DFT results

A neutral scandium-site vacancy in ScPt7 in Fm-3m (32-atom cell) was studied in TM, where its density of states N(E) averaged over approximately EF ± 0.4 eV equals 1.018 states/eV per atom.

Within rMS-RPBEl, molybdenum-site lutetium in MoIr3 in P63/mmc (1 in 6) is found to have a density of states N(E) averaged over approximately EF ± 0.4 eV of 0.515 states/eV per atom.

Within r²SCAN+rVV10, Hg substituting for Tl in LaPdTl in P31m (1 in 9) is found to have a density of states N(E) averaged over approximately EF ± 0.4 eV of 0.619 states/eV per atom.

TiCr2 in Fd-3m was studied in r²SCAN+SOC, where its density of states N(E) averaged over approximately EF ± 0.4 eV equals 0.593 states/eV per atom.

Within r2SCAN meta-GGA, Be2Ru in P63/mmc is found to have a density of states N(E) averaged over approximately EF ± 0.4 eV of 0.608 states/eV per atom.

Within SG4, neutral platinum on the aluminum site in Pt3NiCuAl3 in R3 (32-atom cell) is found to have a density of states N(E) averaged over approximately EF ± 0.4 eV of 0.417 states/eV per atom.

Within DFT (PBEsol), a neutral Mo interstitial in Mo6SnSe8 in R-3 (30-atom cell) (remark: doubtful: the average over energy may be far from the value at the Fermi level itself, and can even change the other way) is found to have a density of states N(E) averaged over approximately EF ± 0.4 eV of 0.338 states/eV per atom.

Within SOGGA11, a neutral tin-site vacancy (site 2 of 3) in Sr2PdNi3Sn4 in P-4m2 (30-atom cell) is found to have a density of states N(E) averaged over approximately EF ± 0.4 eV of 0.699 states/eV per atom.

Within MS1, Sc substituting for Ti in ZrTiIr2Co2Zn2 in P-4m2 (1 in 4) (remark: doubtful: the average over energy may be far from the value at the Fermi level itself, and can even change the other way) is found to have a density of states N(E) averaged over approximately EF ± 0.4 eV of 0.243 states/eV per atom.

Nitrogen-site carbon (next to 1 Mo and 5 Ta) in Ta3MoN4 in P2/m (1 in 16) was studied in DFT (PBEsol), where its density of states N(E) averaged over approximately EF ± 0.4 eV equals 0.325 states/eV per atom.

Ga substituting for Ge in Ba2Mg6Ge3 in P31m (1 in 9) was studied in r²SCAN+SOC, where its density of states N(E) averaged over approximately EF ± 0.4 eV equals 0.363 states/eV per atom.

A neutral niobium-site vacancy in NbMoSi in Pnma (24-atom cell) was studied in HSE06 hybrid DFT, where its density of states N(E) averaged over approximately EF ± 0.4 eV equals 0.462 states/eV per atom.

Sn substituting for Ga in Y5Ir2Ga in Fmmm (1 in 4) was studied in DFT (PBEsol), where its density of states N(E) averaged over approximately EF ± 0.4 eV equals 0.929 states/eV per atom.

Within r²SCAN-L, Hf4C3S in R-3m is found to have a density of states N(E) averaged over approximately EF ± 0.4 eV of 0.324 states/eV per atom.

Within N12, P substituting for As (next to 1 As and 3 Pd) in IrPd3As8 in R-3 (1 in 16) is found to have a density of states N(E) averaged over approximately EF ± 0.4 eV of 0.325 states/eV per atom.

Within HSE12s, Hf6IrSb2 in P31m is found to have a density of states N(E) averaged over approximately EF ± 0.4 eV of 0.466 states/eV per atom.